DFT results

quartz (silicon(IV) oxide) [P3_221], Cu(i) center, charge 0, spin 1/2, about C2 symmetry, nucleus: O with 2 Si at 1.61 to 1.62 Å, 3.35 Å from the atom with the most spin, mean of 2 alike / HSE06 (remark: this charge is never the stable one) / l = 1 component of the spin population in the atom's PAW sphere 0.002 electrons
alpha-aluminium oxide [R-3c], nearest-neighbor O(i)–O(i) pair, charge +2, spin 1, about C1 symmetry, nucleus: O with 1 O at 1.31 Å and 1 Al at 1.80 Å, part of the defect, 2.67 Å from the atom with the most spin / HSE06 / l = 1 component of the spin population in the atom's PAW sphere 0.290 electrons
polar orthorhombic hafnium dioxide [Pca2_1], nearest-neighbor O(i)–H(i) pair, charge 0, spin 1/2, about C1 symmetry, nucleus: O with 2 O at 2.05 to 2.29 Å and 3 Hf at 2.08 to 2.22 Å, part of the defect and with the most spin / HSE06 (remark: this charge is never the stable one; the electron may be partly the host's own) / l = 1 component of the spin population in the atom's PAW sphere 0.472 electrons
beta-trisilicon tetranitride, nearest-neighbor v(N)–P(Si) pair, charge -1, spin 1/2, on the N site with 3 Si at a mean 1.74 Å, about C1 symmetry, nucleus: N with 3 Si at 1.72 to 1.81 Å, 3.3 Å from the atom with the most spin / HSE06 (remark: this charge is never the stable one) / l = 1 component of the spin population in the atom's PAW sphere 0.019 electrons